Crystal; Symmetry; System; Method; Result
Tl₂MgSiSe₄; #121; (100) face, 11.9 Å film; HSE06; surface energy γ 0.1 J m⁻²
CuAgSrBaO₄; #47; -; SevenNet-0 (machine-learned potential); "transverse wave speed cT in a polycrystalline solid 2.409 km s⁻¹; Debye temperature (elastic) 321.1 K"